Calculated properties

Crystal; Symmetry; Method; Result
Ba₂Cu₃O₆; No. 10; DFT-r2SCAN; "second-order elastic constant C44 23.3 GPa; second-order elastic constant C55 7.8 GPa; second-order elastic constant C66 8.3 GPa; second-order elastic constant C15 -2.6 GPa; second-order elastic constant C25 -1.7 GPa; second-order elastic constant C35 -0.9 GPa"
La2Ir5Ge4; Fmmm; DFT-r2SCAN; "shortest Ir–Ge bond length 2.45 Å; shortest La–Ge bond length 3.27 Å"
Pu₂H₃Cl; No. 164; DFT-r2SCAN; "mean Bader basin volume V_Bader of Pu 21.3 Å3; mean Bader basin volume V_Bader of H 7.2 Å3; mean Bader basin volume V_Bader of Cl 24.3 Å3"
C₁₄H₁₃Cl₂NO₄; No. 2; r²SCAN+rVV10; volume per atom 10.2 A^3/atom